Computed values

Compound; Symmetry; Theory; Remark; Bulk modulus B [GPa]
monoclinic C₃GaGe₂NSi; No. 6; r2SCAN meta-GGA; -; 199
monoclinic Ca₃HfN₆Sn₂; No. 12; DFT (PBEsol); -; 160
monoclinic BiS₂Sb₃Te₄; No. 6; PET-OMat-S+D3(BJ) (machine-learned potential); -; 33
Nb6IrAu; Pm-3; HSE06 hybrid DFT; -; 222
In4NP2As; Cm; PET-MAD-S 1.6 (machine-learned potential); -; 73
Rb6Na2Au4Bi3Sb; Cm; PET-OMat-S+D3(BJ) (machine-learned potential); -; 18
cubic GeRu₂Si; No. 225; DFT (PBEsol); -; 257
Fe4Co3Ni9; R-3m; DFT (PBEsol); -; 230
Hf6PtTe2; P-62m; DFT (PBEsol); -; 140
rhombohedral Ag₆Pt₇; No. 166; PET-OMat-S (machine-learned potential); -; 142
FeCo2Pt5Ni2; P4/mmm; SevenNet-l3i5 (machine-learned potential); -; 254
cubic BeS₄Zn₃; No. 215; DFT (PBEsol); -; 83
monoclinic FeNi₄Pd; No. 12; EAM (force field); -; 152
tetragonal Mg₄ScZn₅; No. 123; DFT (PBEsol); -; 60
monoclinic CGa₃NP₂Si; No. 6; DFT (PBEsol); -; 129
rhombohedral CoNi₃Pd; No. 160; MACE-MPA-0 (machine-learned potential); -; 199
Pd5AuCu4; Amm2; EAM (force field); doubtful: it relaxed to a cell whose proportions differ from the given one's by over 8%; 154
SrCa3Si2; Pmc21; PET-OMat-S+D3(BJ) (machine-learned potential); -; 38
orthorhombic CaPPd; No. 26; r2SCAN meta-GGA; -; 89
orthorhombic PtTa₈; No. 69; EAM (force field); -; 189
tetragonal PSc₅Se₄; No. 87; DFT (PBEsol); -; 90
monoclinic LuS₂TeY; No. 5; PET-OMat-S (machine-learned potential); -; 48
tetragonal NiPtRu₂; No. 99; r2SCAN meta-GGA; -; 282
ScIn5Sb2Te4; P1; SevenNet-l3i5 (machine-learned potential); -; 35